DFT results

Compound & System & Theory & Remark & Impurity segregation energy at the cleaved Ti surface with respect to a substitutional site in the Ru bulk (negative values favour segregation) [eV] \\
\hline
Ni at the Ru/Ti coincidence interface (Ru(0001) ∥ Ti(0001)) & interfacial solute density of one atom per 1.01 nm², 16:13 surface cells in coincidence at 13.9°, titanium layer strained by 2.2% and 2.2% & DFT-r2SCAN & not checked against measurements; an idealized interface, with no sites tried inside the Ti; the conductor would break within itself first & -0.25 \\